First-principles data

| Formula | System | Method | Remark | Result |
|---|---|---|---|---|
| bare copper(100) | reaction Ru(EtCp)2 → C14H17Ru* + H* (by C-H scission; Ru(EtCp)2 = bis(ethylcyclopentadienyl)ruthenium) at a full inhibitor layer of aniline (bound by aniline → C6H6N* + ½ H2; 3.9 per nm²), less one molecule per cell,, 1.01 nm² supercell, gas pressure 10 Pa | transition-state theory on r2SCAN+rVV10 | not checked against measurements; assumes that the H is carried off; crowded by its periodic images; the inhibitors move aside, over an unknown barrier; with estimated vibrations | log10 of the net rate per site in s⁻¹ at 150 °C, ignoring competing reactions -7.1; log10 of the net rate per site in s⁻¹ at 250 °C, ignoring competing reactions -5.9; log10 of the net rate per site in s⁻¹ at 350 °C, ignoring competing reactions -5.0 |
| W(110) with a (2×1) array of threefold-coordinated O adatoms at a coverage of 0.5 ML | reaction Ru(EtCp)2 → C14H17Ru* + H* (by C-H scission, on the surface's metal atoms; Ru(EtCp)2 = bis(ethylcyclopentadienyl)ruthenium), slab cell with a surface area of 1.13 nm² | r2SCAN+rVV10 | this method missed its lab check on barriers | activation barrier relative to the adsorbed state 0.55 eV; transition-state level, with the zero of energy at the separated reactants -0.49 eV |